Computed values

strained cells' levels (r²SCAN, without spin-orbit coupling) predicts that Li5SrMgBi2Sb [R3m, No. 160] has a deformation potential Ξ of the conduction band of 2.4 eV.
strained cells' levels (r²SCAN, without spin-orbit coupling) predicts that KLi4Mg2Bi2Sb [R3m, No. 160] (temperature: 600, bands: hse06, carriers: electrons, doping: 19) has a deformation potential Ξ of the conduction band of 1.8 eV.
strained cells' levels (r²SCAN, without spin-orbit coupling) predicts that MgCd2ZnO4 [Imma, No. 74] has a deformation potential Ξ of the conduction band of 4.5 eV.
strained cells' levels (r²SCAN, without spin-orbit coupling) predicts that MoO3 [I23] (temperature: 900, bands: hse06, carriers: electrons, doping: 19) has a deformation potential Ξ of the conduction band of 0.6 eV.
strained cells' levels (r²SCAN, without spin-orbit coupling) gives magnesium tetraboride (MgB4) [Pnma, No. 62] (temperature: 300, bands: hse06, carriers: electrons, doping: 19) a deformation potential Ξ of the conduction band of 1.9 eV.
strained cells' levels (r²SCAN, without spin-orbit coupling) gives Y2GeI2 [R-3m, No. 166] (temperature: 900, bands: hse06, carriers: electrons, doping: 19) a deformation potential Ξ of the conduction band of 2.0 eV.
strained cells' levels (r²SCAN, without spin-orbit coupling) gives Hg2W3MoSe8 [P-3m1, No. 164] (temperature: 600, bands: hse06, carriers: electrons, doping: 19) a deformation potential Ξ of the conduction band of 1.6 eV.
strained cells' levels (r²SCAN, without spin-orbit coupling) predicts that rhombohedral Bi2Te3 [R-3m] (temperature: 300, bands: hse06, carriers: electrons, doping: 19) has a deformation potential Ξ of the conduction band of 4.1 eV.
strained cells' levels (r²SCAN, without spin-orbit coupling) predicts that wurtzite BeTe [P63mc] (temperature: 900, bands: hse06, carriers: electrons, doping: 19) has a deformation potential Ξ of the conduction band of 4.5 eV.
strained cells' levels (r²SCAN, without spin-orbit coupling) predicts that Ag2ZnGeSe4 [I-4, No. 82] (temperature: 600, bands: hse06, carriers: electrons, doping: 19) has a deformation potential Ξ of the conduction band of 5.1 eV.
strained cells' levels (r²SCAN, without spin-orbit coupling) predicts that Hf2IrCuSn2 [I-42d, No. 122] (temperature: 600, bands: hse06, carriers: electrons, doping: 19) has a deformation potential Ξ of the conduction band of 1.3 eV.
strained cells' levels (r²SCAN, without spin-orbit coupling) gives Ag2BeGeTe4 [I-4, No. 82] (temperature: 600, bands: hse06, carriers: electrons, doping: 19) a deformation potential Ξ of the conduction band of 3.4 eV.
strained cells' levels (r²SCAN, without spin-orbit coupling) predicts that AgAs2 [P21/c] (temperature: 600, bands: hse06, carriers: electrons, doping: 19) has a deformation potential Ξ of the conduction band of 3.1 eV.
strained cells' levels (r²SCAN, without spin-orbit coupling) predicts that AgCuSiTe3 [Cc, No. 9] (temperature: 600, bands: hse06, carriers: electrons, doping: 19) has a deformation potential Ξ of the conduction band of 5.8 eV.
strained cells' levels (r²SCAN, without spin-orbit coupling) gives Ge5Te4Se [R3m, No. 160] (temperature: 600, bands: hse06, carriers: electrons, doping: 19) a deformation potential Ξ of the conduction band of 2.8 eV.
strained cells' levels (r²SCAN, without spin-orbit coupling) predicts that skippenite (Bi2TeSe2) [R-3m, No. 166] has a deformation potential Ξ of the conduction band of 3.5 eV.
strained cells' levels (r²SCAN, without spin-orbit coupling) gives AgGaTeS [Pna21] (temperature: 900, bands: hse06, carriers: electrons, doping: 19) a deformation potential Ξ of the conduction band of 6.2 eV.
strained cells' levels (r²SCAN, without spin-orbit coupling) predicts that Sr10Au5Bi2Sb3 [I4/mmm, No. 139] (temperature: 600, bands: hse06, carriers: electrons, doping: 19) has a deformation potential Ξ of the conduction band of 3.3 eV.
strained cells' levels (r²SCAN, without spin-orbit coupling) gives alpha-stannous tungstate (temperature: 900, bands: hse06, carriers: electrons, doping: 19) a deformation potential Ξ of the conduction band of 4.2 eV.
strained cells' levels (r²SCAN, without spin-orbit coupling) predicts that cinnabar (mercuric sulfide) [P3121, No. 152] (temperature: 900, bands: hse06, carriers: electrons, doping: 19) has a deformation potential Ξ of the conduction band of 1.7 eV.
strained cells' levels (r²SCAN, without spin-orbit coupling) predicts that Na2AuP [C2/c, No. 15] has a deformation potential Ξ of the conduction band of 2.8 eV.
strained cells' levels (r²SCAN, without spin-orbit coupling) predicts that Zn4SiO6 [I-42d, No. 122] (temperature: 300, bands: hse06, carriers: electrons, doping: 19) has a deformation potential Ξ of the conduction band of 4.2 eV.
strained cells' levels (r²SCAN, without spin-orbit coupling) predicts that SnGeSeS [Pmc21, No. 26] (temperature: 900, bands: hse06, carriers: electrons, doping: 19) has a deformation potential Ξ of the conduction band of 1.8 eV.
strained cells' levels (r²SCAN, without spin-orbit coupling) gives In2GaAlSiTe4 [P-3m1, No. 164] a deformation potential Ξ of the conduction band of 2.3 eV.